First-principles data

Within DFT-LDA, HfZrPtS6 (space group P3m1) is found to have a formation energy from the elements of -1.37 eV per atom. Within HSE06 hybrid DFT, MgCd₄Zn₃S₈ (space group P3m1) is found to have a formation energy from the elements of -0.89 eV per atom. ZnY2Cu2 (space group P4/mbm) was studied in DFT (PBEsol), where its formation energy from the elements equals -0.26 eV per atom. LaIrGa₂ (space group Cmcm) was studied in PET-OMat-S (machine-learned potential), where its formation energy from the elements equals -0.72 eV per atom. TiRhCoCd (space group F-43m) was studied in WC (remark: doubtful: it includes the strain energy of another functional's geometry), where its formation energy from the elements equals -0.31 eV per atom. UPd2Si2 (space group I4/mmm) was studied in r2SCAN meta-GGA, where its formation energy from the elements equals -0.74 eV per atom. Within RPA@PBEsol, MnPd2Li (space group Fm-3m) (remark: doubtful: it includes the strain energy of another functional's geometry) is found to have a formation energy from the elements of -0.43 eV per atom. Within RPA@r2SCAN, P2-NaCoO₂ (space group P6₃/mmc) (remark: doubtful: it includes the strain energy of another functional's geometry) is found to have a formation energy from the elements of -1.52 eV per atom. BaCdPF (space group P4/nmm) was studied in r2SCAN meta-GGA, where its formation energy from the elements equals -2.05 eV per atom. Ca₂LaAsO₆ (space group P2₁/c) was studied in MACE-MPA-0 (machine-learned potential), where its formation energy from the elements equals -2.69 eV per atom. Within SevenNet-l3i5 (machine-learned potential), Lu6Cu2ZnAg3 (space group I4mm) is found to have a formation energy from the elements of -0.33 eV per atom. Within DFT-LDA, Ag₂Sn₃PbAs₆ (space group P1) (remark: doubtful: it includes the strain energy of another functional's geometry) is found to have a formation energy from the elements of 0.10 eV per atom.